{"formula": "ZrTaSi2", "sg": "P4/mmm", "xc": "DFT-PBEsol", "lowest optical phonon at the zone centre (negative if imaginary) [cm⁻¹]": 84.75, "resistivity from phonons at 300 K (in the basal plane) [μΩ cm]": 46.50, "resistivity from phonons at 300 K (along c) [μΩ cm]": 42.27, "electron-phonon coupling constant λ": 0.720, "electrons' mean free path at 300 K [nm]": 3.209}
{"formula": "hexagonal MgSrSi", "sg": "P-6m2", "xc": "DFT-r2SCAN", "bulk modulus [GPa]": 40}